Calculated properties

r²SCAN with spin–orbit coupling predicts that p-type carriers in orthorhombic lithium aluminum diselenide [Pna2_1] has a S at carrier concentration 1e+18 cm⁻³ and T = 900 K of 727 uV/K, a S at carrier concentration 1e+19 cm⁻³ and T = 900 K of 529 uV/K, a S at carrier concentration 1e+20 cm⁻³ and T = 900 K of 334 uV/K and a S at carrier concentration 1e+21 cm⁻³ and T = 900 K of 154 uV/K.

r²SCAN gives hexagonal Ca3PtAl3Ge2 [P-62m] a phonon energy at 50% accumulation of the 77 K electrical resistivity of 18 meV.

HSE06 with spin–orbit coupling predicts that electron carriers in orthorhombic ScInTe3 [Cmc2_1] has a (S²σ/τ)_max at T = 300 K of 13 ×10¹⁰ W/(m K² s), a (S²σ/τ)_max at T = 600 K of 27 ×10¹⁰ W/(m K² s) and a (S²σ/τ)_max at T = 900 K of 39 ×10¹⁰ W/(m K² s).

r²SCAN and r²SCAN+rVV10 predicts that rhombohedral zinc phosphorus triselenide [R-3] has an ε∞ of 7.71, a lattice contribution to the static dielectric constant of 7.94, a refractive index of 2.78, a birefringence magnitude of 0.711, an optical reflectivity at photon energies below Eg of 0.221 and an electronic part of the polarisability (αel) of 37.6 Å³ per formula unit.